crystal & symmetry & method & cell volume per atom [Å³/atom] \\
\hline
Cu$_{2}$Mg$_{2}$Ba$_{3}$Sb$_{4}$ & P$\bar{3}$m1 & PBE0 & 30.5 \\